{"compound": "bare anatase TiO2(101)", "system": "ordered monolayer of the carboxylic acid C12H25NO2 (R-COOH → RCOO* + H*, R = 11-aminoundecyl, H* on a surface anion), 3.45 molecules per nm², 2 per cell", "method": "BEEF-vdW on rev-vdW-DF2 geometries", "remark": "this kind of calculation missed its lab check; such changes were mostly too negative", "work function shift relative to the uncoated surface, from the vacuum potential step in the absence of band bending [eV]": -0.99}
{"compound": "cobalt disilicide", "space_group": "No. 225", "system": "fluorite structure, P = −2 GPa, (001)[110] shear, remaining stress components relaxed, shear stress and strain measured from the hydrostatically stretched reference", "method": "RPBE", "remark": "past the first instability in r2SCAN", "true shear stress at a shear strain of 12.2% [GPa]": 7.41, "true shear stress at a shear strain of 14% [GPa]": 7.62, "true shear stress at a shear strain of 17.5% [GPa]": 10.0, "true shear stress at a shear strain of 21% [GPa]": 13.3, "true shear stress at a shear strain of 24.5% [GPa]": 16.4, "true shear stress at a shear strain of 28% [GPa]": 19.0}
{"compound": "elementary step AlFI₃* → AlI₃* + F* on D0₂₃-type ZrAl₃(110) with Al termination", "method": "rev-vdW-DF2", "remark": "DFT didn't follow the whole path", "transition-state Al–F bond length for the bond being broken [Å]": 1.68, "imaginary frequency of the transition state (magnitude, rigid slab) [1/cm]": 81, "Bader charge on the adsorbate in the transition state (net) [e]": -0.97, "zero-point energy contribution to the forward activation barrier [eV]": -0.02}
{"compound": "AlHCl₂* → AlHCl* + Cl* on the Al-terminated Ni₂Al₃(101̄1) surface", "method": "rev-vdW-DF2", "transition-state Al–Cl bond length for the bond being broken [Å]": 3.14, "imaginary frequency of the transition state (magnitude, rigid slab) [1/cm]": 44, "Bader charge on the adsorbate in the transition state (net) [e]": -1.50, "zero-point energy contribution to the forward activation barrier [eV]": 0.00}
{"compound": "hydroxylated hexagonal La₂O₃(0001) with 10.0 × 10¹⁴ OH per cm²", "system": "band of the symmetric Hf-O stretch of O bonded to Hf and three La (mixed with the La-O stretch of O bonded to Hf and three La; one mode per cell) at the reacting site after the step O-H* + O-HfCl3* → (O)2HfCl2* + HCl (earlier: HfCl4 binds at O-H and loses Cl as HCl), cell covering 1.2 square nanometres", "method": "PBEsol", "remark": "not checked against measurements; one of several forms of this termination; the product may have lower forms", "absolute IR intensity A per cell (E-field perpendicular to the surface) [km/mol]": 55}
{"compound": "near-interface As-Ga3 dangling bond for HfO₂ on GaAs(110)", "system": "1.2 Å into the GaAs from interface 2, the lower (110) face of GaAs against HfO2, total charge 0, reaction: As• + HCl → As-Cl + H", "method": "HISS", "remark": "one path at one site in one model; not checked against measurements", "asymptotic reaction energy (separated reactants to separated products) [eV]": 2.19}
{"compound": "N-terminated ε-TaN(101̄1) with subsurface interstitial F", "system": "F adlayer at 9.5 at./nm² (8 at./cell), most weakly held atom buried at its energetically preferred site 2.15–4.3 Å down, rest of the layer still on the surface", "method": "rev-vdW-DF2", "remark": "this method missed its lab check on pure metals", "energy referenced to fluorine adsorbed on the surface [eV]": 2.62}
{"compound": "C", "space_group": "Fd-3m", "system": "Mg on C's site next to interstitial C, in its lowest form at each charge", "method": "DD-r²SCAN", "lowest principal value of the force dipole tensor at defect charge q = -2, Fermi level at the top of the valence band (positive when it dilates the crystal) [eV]": 31.9, "intermediate principal value of the elastic dipole tensor (positive = expansive) for charge state -2, Fermi level at the VBM [eV]": 43.5, "maximum eigenvalue of the elastic dipole tensor P_ij for q = -2 and E_F = E_VBM (positive = expansive) [eV]": 98.0}
{"compound": "amorphous multicomponent oxide with In, Ga and Zn cations in a mole ratio of 3:1:2", "system": "O atom (bonded to 3 In and 1 Ga; 3.96 Å from the defect) at an O vacancy with one H 2.1 Å away (charge -1; as H on metal; the missing O was bonded to 3 In; the metals nearest to the vacant site are In at 1.8 Å, In at 2.1 Å, In at 2.5 Å, In at 3.7 Å and In at 3.7 Å)", "method": "r2SCAN", "remark": "not checked against measurements; a learned potential made the glass; the structure isn't a minimum in HSE06; it may ionize in a larger cell; metals trap two of the electrons, and in HSE06 such forms are almost never as stable as charge +1; without the cell's charged background, about 0.2 eV higher per unit of positive charge; with the core hole its sign may differ", "O 1s binding energy shift in the initial-state approximation, relative to the O mean in the pristine film [eV]": 0.42, "initial-state O 1s core-level binding energy shift relative to the same atom in the defect-free structure [eV]": -0.03}
{"compound": "β-Si₃N₄(0001) covered with NH₂ (6.0 nm⁻²) and NH (6.0 nm⁻²)", "system": "band of the symmetric N-H stretch of hydrogen-bonded NH2 bonded to Hf and Si (one mode per cell) at the reacting site before the step N-H* + N-HfCl3* → (N)2HfCl2* + HCl (earlier: HfCl4 binds at N-H and loses Cl as HCl), cell covering 1.5 square nanometres", "method": "r²SCAN+rVV10", "average length of the bonds undergoing the stretching vibration [Å]": 1.021, "k_∥ (Cartesian, interatomic, along the bond) [eV/Å²]": 38.2, "hydrogen-to-chlorine distance in the hydrogen bond [Å]": 2.29}
{"compound": "rhombohedral perovskite lanthanum aluminum oxide", "system": "Mg–Si complex (MgAl–SiAl), lowest-energy structure taken separately for each charge", "method": "HSE06", "remark": "rough, as the host's stress is far from linear; the supercell may bias an open shell's anisotropy; it may have changed its form; not checked against measurements", "change in defect formation energy at -2% biaxial strain in the (001) plane for charge state +1, with the Fermi level at the VBM [meV]": 225}
{"compound": "bilayer of α-In2Se3-type In2Te3 (fourfold side down) in AbBcA BcCaB stacking", "system": "atomic planes listed from the bottom, A/B/C for anions and a/b/c for cations", "method": "r²SCAN+rVV10", "remark": "not checked against measurements; rough, as the gap is nearly or fully closed; a layer's own planes slip at some shifts, so it may keep its form only by symmetry", "top of the valence band at 0.29 of the distance from Γ to M referred to the vacuum level above [eV]": -5.792, "VBM weight on layer 1 from the bottom [%]": 0.00, "VBM weight on layer 2 from the bottom [%]": 100, "conduction band minimum at M relative to the top vacuum level [eV]": -5.646, "projected weight of the lowest-energy conduction band state on layer 1 from the bottom [%]": 94, "projected weight of the lowest-energy conduction band state on layer 2 from the bottom [%]": 6}
{"compound": "hydroxylated bixbyite In₂O₃(111), OH_br density = 3.4 nm⁻² (br = bridging)", "system": "reaction O-In(acac)2* + H2O → O-In(OH)(acac)* + Hacac (co-reactant's ligand exchange; following O-H* + In(acac)3 → O-In(acac)2* + Hacac; the grafted In is bonded to one O and one OH of the surface), cell cross-section 1.78 nm² parallel to the surface", "method": "r²SCAN+rVV10", "remark": "this method missed its lab check on barriers; a higher saddle may lie on the way; a lower path may exist; the barrier may be largely the molecule's release from another site", "E_a from the adsorbed state [eV]": 1.44, "relative energy of the transition state (zero = separated reactants) [eV]": 0.13, "reverse barrier from the adsorbed products [eV]": 0.38, "effective energy barrier including the desorption step (largest climb from any state to any later state) [eV]": 2.57}
{"compound": "normally bonded Si-N pair near the polar-face 4H-SiC/nitrided SiO₂ interface", "system": "1.2 Å into the 4H-SiC from interface 2, the C face, (000-1), of 4H-SiC against nitrided SiO2, total charge 0, reaction: among the atoms of Si-N + H2O, a step that breaks O-H and forms N-H and Si-O", "method": "r²SCAN+rVV10", "remark": "one path at one site in one model; a more direct path may be much lower; not checked against measurements", "apparent activation energy relative to the separated neutral site and gas-phase H₂O [eV]": 1.13}
{"compound": "ML GaSe/ML Al₂Se₃ vdW heterostructure (Al₂Se₃ in the polar α-In₂Se₃ phase)", "system": "1×1-on-1×1 interface, polar layer strained to the common lattice, its dipole oriented away from the GaSe adjoining its hexacoordinate side", "method": "r²SCAN+rVV10", "remark": "not checked against measurements", "E_VBM relative to the top-surface vacuum level, at k = Γ + 0.21(K − Γ) [eV]": -5.971, "VBM weight on layer 1 from the bottom [%]": 8, "VBM weight on layer 2 from the bottom [%]": 92, "conduction band minimum at M relative to the top vacuum level [eV]": -4.858, "projected weight of the lowest-energy conduction band state on layer 1 from the bottom [%]": 99, "projected weight of the lowest-energy conduction band state on layer 2 from the bottom [%]": 1}
{"compound": "Rh interstitial in a-Zr₂Al₂O₇", "system": "charge state q = 0, lowest-energy site per supercell, averaged over supercells", "method": "r2SCAN", "remark": "this method missed its lab check; a learned potential made the glass", "separation of the rhodium atom from its closest neighbor [Å]": 2.11}